Simulation summary

Ca6Al7O16F in I-42d, No. 122 / r2SCAN / effective mass of electrons: 0.57 mₑ
Li2CrTc3O8 in R3m, No. 160 / r2SCAN+U / effective mass of electrons: 3.80 mₑ
CsEuO2 in P63/mmc / r2SCAN / effective mass of electrons: 4.40 mₑ
BaLa2S4 in I-42d, No. 122 / r2SCAN+rVV10 / effective mass of electrons: 0.75 mₑ
Na2InAlS4 in I-4, No. 82 / r2SCAN+rVV10 / effective mass of electrons: 0.35 mₑ
KAg5F8 in P1 / r2SCAN / effective mass of electrons: 11.00 mₑ
C21H12ClN3O in P-1, No. 2 / r2SCAN+rVV10 / effective mass of electrons: 24.00 mₑ
EuSbO4 in P2_1/c, No. 14 / r2SCAN / effective mass of electrons: 14.00 mₑ